Simulation summary

r2SCAN gives K$_2$NaH$_2$IO$_6$·4H$_2$O (P$\bar{1}$) a total magnetic moment per atom of 0.00 μB/atom.
HSE06 gives the strontium niobium oxide SrNb$_2$O$_6$ (Pbcn) a total magnetic moment per atom of 0.00 μB/atom.
r²SCAN+rVV10 predicts that Ga2Se2S (Imm2) has a total magnetic moment per atom of 0.00 μB/atom.
r2SCAN predicts that intermetallic Ba$_2$Sn$_2$Bi (Immm) has a total magnetic moment per atom of 0.00 μB/atom.
r²SCAN+rVV10 predicts that the magnesium cadmium telluride MgCd$_3$Te$_4$ (Amm2) has a total magnetic moment per atom of 0.00 μB/atom.
r2SCAN gives Th3P4-type Th$_3$As$_4$ a total magnetic moment per atom of 0.00 μB/atom.
r2SCAN predicts that intermetallic Mg$_3$Rh$_2$Cu (Cmmm) has a total magnetic moment per atom of 0.00 μB/atom.
r2SCAN gives the titanium tantalum carbide Ti$_3$Ta$_2$C$_5$ (C2/m) a total magnetic moment per atom of 0.00 μB/atom.
r2SCAN gives AgTe5 (Cmcm) a total magnetic moment per atom of 0.00 μB/atom.
r2SCAN gives the ruthenium niobium oxide RuNbO$_4$ (I4$_1$md) a total magnetic moment per atom of 0.17 μB/atom.
r2SCAN gives double perovskite Ba2NiMoO6 (Fm-3m) a total magnetic moment per atom of 0.00 μB/atom.
r2SCAN gives the magnesium cadmium oxide Mg$_5$CdO$_6$ (C2/m) a total magnetic moment per atom of 0.00 μB/atom.
r2SCAN gives the titanium cobalt silicide TiCoSi (P$\bar{6}$2m) a total magnetic moment per atom of 0.00 μB/atom.
r²SCAN+rVV10 predicts that In$_5$As$_3$S$_3$ (Pmm2) has a total magnetic moment per atom of 0.00 μB/atom.
r²SCAN0 gives the lutetium osmium gallium antimonide Lu$_3$Os$_3$Ga$_8$Sb (Pm$\bar{3}$m) a total magnetic moment per atom of 0.00 μB/atom.
Measurements on LaFeO3 (orthorhombic perovskite, Pnma) find a saturation moment per atom of 0.0088 μB (single crystal, in a saturating field, weak ferromagnetic moment of canted antiferromagnet). r²SCAN+U predicts that rhombohedral LaFeO$_3$ has a total magnetic moment per atom of 0.00 μB/atom.
r2SCAN predicts that intermetallic VCo (I4$_1$/amd) has a total magnetic moment per atom of 0.00 μB/atom.
r²SCAN+rVV10 predicts that MnSb$_2$F$_{12}$ (P$\bar{1}$) (remark: the magnetic order is undecided) has a total magnetic moment per atom of 0.33 μB/atom.
r2SCAN predicts that La3Nb2N6 (I4/mmm) has a total magnetic moment per atom of 0.00 μB/atom.
r²SCAN+U predicts that the strontium iron rhodium oxide Sr$_6$FeRh$_3$O$_{12}$ (R32) (remark: the magnetic order is undecided) has a total magnetic moment per atom of 0.23 μB/atom.
r2SCAN predicts that X2-Y$_2$SiO$_5$ (C2/c) has a total magnetic moment per atom of 0.00 μB/atom.
r2SCAN gives Mg3HgS4 (P-43m) a total magnetic moment per atom of 0.00 μB/atom.
r²SCAN+U predicts that Ca$_3$LaCr$_2$Ti$_2$O$_{12}$ (P1) has a total magnetic moment per atom of 0.00 μB/atom.
rev-vdW-DF2 gives the cadmium indium fluoride CdIn$_2$F$_4$ (I4/mmm) a total magnetic moment per atom of 0.00 μB/atom.